Calculations on interstitial S in the subsurface of Si-terminated tetragonal WSi2(112) (most stable subsurface site at depths of 2.15 to 4.3 Å, 1.2 S per nm²) with BEEF-vdW on rescaled rev-vdW-DF2 geometries (remark: the same calculation in rev-vdW-DF2 missed its lab check on pure metals; metastable, as a structure with a displaced host atom lies over 1 eV lower) yield a ΔE_abs of S vs. gas-phase H2S − H2 (negative = exothermic) of 5.77 eV and an energy referenced to sulfur adsorbed on the surface of 7.02 eV.
Calculations on Ru impurity in TiSi2 [Cmcm] (rich limits from the elemental reference phases or the onset of spontaneous vacancy formation, neglecting secondary compound phases) with optB86b-vdW on r2SCAN geometries (remark: the same calculation in r2SCAN missed its lab check; this route is in doubt) yield a Q (V_Ti mechanism, equilibrium, Ti-rich, from the most stable site) of 9.60 eV and an equilibrium activation energy for diffusion by the Ti vacancy mechanism, relative to its most stable site (Si-rich limit) of 5.36 eV.
Calculations on the reaction Si3H8(g) → SiH(SiH3)2* + H* (dissociative adsorption; SiH(SiH3)2 goes to the Si adatom and H to the Si rest atom) at an adatom and the nearest rest atom (bare Si and bare Si) on Si(111)-(2×2) with adatoms, clean (computational cell spanning 1.54 nm^2) with r2SCAN+rVV10 (remark: its k-points omit Γ, so the gap may be too wide) yield an E_HOMO − E_vac of the slab before the reaction step of -5.12 eV and an energy of the slab's lowest unoccupied state relative to the vacuum level before reaction of -4.34 eV.
Calculations on an O atom (bonded to 1 In and 3 Zn; 3.81 Å from the defect) at interstitial H (charge -1; as a hydroxyl; nearest metals Zn at 2.3 Å, Zn at 2.6 Å, In at 2.7 Å, In at 2.9 Å and In at 2.9 Å) in amorphous In-Ga-Zn oxide (In:Ga:Zn = 5:1:6) with r²SCAN (remark: such values missed their lab check; a learned potential made the glass; it may ionize in a larger cell; metals trap two of the electrons, and in HSE06 such forms are almost never as stable as charge +1; includes a lasting rearrangement of the glass) yield a ¹⁷O quadrupolar coupling constant C_Q of -2.77 MHz and an electric-field-gradient (EFG) asymmetry η of 0.74.